Computed values

Within r2SCAN+rVV10, KNaZrS3 in C2/c is found to have a potassium electric field gradient (Vzz) of 0.97 ×10²¹ V/m², a (Vxx − Vyy)/Vzz at the K site of 0.82, a K quadrupolar coupling magnitude of 1.41 MHz, a highest-frequency K NQR line of 0.779 MHz, a sodium electric field gradient (Vzz) of -0.44 ×10²¹ V/m² and a (Vxx − Vyy)/Vzz at the Na site of 0.64.